First-principles data

At the r²SCAN+rVV10 level, acetylacetone (enol) adsorbed on TiN(111), with a full layer of NH in the places of the next N (coverage 1.08 per nm², intact) (remark: an idealized termination) shows a shortest nonbonded O···H distance between adsorbate O and surface H of 2.39 Å.
According to r²SCAN+rVV10, Mo(CO)6 adsorbed on α-cristobalite SiO2(101) with 4.9 single silanols per nm² (coverage 0.61 per nm², intact) has a shortest nonbonded O···H distance between adsorbate O and surface H of 2.50 Å.